DFT results

r²SCAN ΔSCF on r²SCAN+rVV10 geometries predicts that a Xe atom (no bond to the surface) of reacted XeF2 (split into Xe (with no bond to the surface) and 2 × F (on Al)) on clean NiAl(110) slab (coverage 1.08 per nm²) (remark: not checked against measurements; other products may be lower) has an initial-state part of the Xe 3d5/2 shift (relative to Xe bonded to 2 F in gaseous XeF2, after adding the adsorbate-free surface's work function) of -3.04 eV.